Computed values

We ran HSE on Ag2CdSe4 in I41/a (at 2 GPa) (remark: doubtful: the cell's symmetry or starting geometry may have kept it from a lower structure) and found that its volume per atom is 22.3 A^3/atom.
We ran MS1 on Pb₃Si₂Sn₃ in P3m1 ((0001) biaxial strain, ε = +0.5%) and found that its volume per atom is 33.3 A^3/atom.
We ran PET-MAD-S 1.6 (machine-learned potential) on B2 AlPd ((001) biaxial strain, ε = +2.4%) and found that its volume per atom is 14.4 A^3/atom.
We ran MS1 on ordered Zr₀.₅Ti₀.₅PtSi in P4̄m2 ((100) biaxial strain, ε = -0.8%) and found that its volume per atom is 17.6 A^3/atom.